DFT results

When MgZn3S2Se2 (Pm) is calculated with DFT (PBEsol), the average electronic part of the relative permittivity is 6.133 and the n_avg (long-wavelength limit, mean over directions) is 2.476.
We ran DFT (r2SCAN) on tetragonal Co1 Rh2 Ti3 (P4/mmm, No. 123) and found that its atomic volume is 14.3 Å^3/atom.